First-principles data

CHGNet 0.3.0 (machine-learned potential) predicts that HfZrTi2O8 (hafnium zirconium titanium oxide) (space group C222) (ε_biax = -2% in the (100) plane) has an atomic volume of 12.9 Å³/atom.
PET-OMAD-S (machine-learned potential) predicts that intermetallic Pt3Zn3GaSn (space group Amm2) has a lowest zone-center optical phonon frequency (negative if imaginary) of 29.34 cm⁻¹.
PBEsol gives PZT 50/50 (Pb2ZrTiO6) (space group R3m) a static dielectric constant ε_0 of 140.4. In experiments on PbZr0.5Ti0.5O3 (alloy), the static permittivity is 1800.
PBE gives Ba2ZrTiO6 (barium zirconium titanium oxide) (space group Fm-3m) (P = 5 GPa) an atomic volume of 13.6 Å³/atom.
PBE gives LiLaTiO4 (space group P4/nmm) (-1.5% biaxial strain in the (001) plane) a length of lattice vector a of 3.711 angstrom, a c lattice constant of 12.64 angstrom, a theoretical density of 4.916 g cm⁻³, an average nearest-neighbor distance of 2.037 angstrom, a d_min(La–first shell) of 2.394 angstrom and a longest La bond length in the first coordination shell of 2.679 angstrom. When unstrained LiLaTiO4 (Ruddlesden-Popper type, P4/nmm) is measured, a = 3.772, c = 12.083 Å.
vdW-DF-cx predicts that ordered W0.5Mo0.5O3 (space group Amm2) has an atomic volume of 12.5 Å³/atom.
PBE predicts that intermetallic SrAg2Hg (space group Cmcm) (uniaxial strain ∥ [001]: +3.6%) has a density of states within about 0.2 eV of the Fermi energy of 0.416 states/eV per atom and a uniaxial stress (tension positive) of 0.894 GPa.
PBEsol predicts that an atomically thin sheet of ZrTiSeS3O2 has a length of lattice vector a of 3.391 angstrom, a lattice constant b of 4.825 angstrom, an average nearest-neighbor distance of 2.062 angstrom, a thickness excluding van der Waals radii of 6.098 angstrom, a d_min(O–first shell) of 1.733 angstrom and a longest O bond length in the first coordination shell of 1.862 angstrom.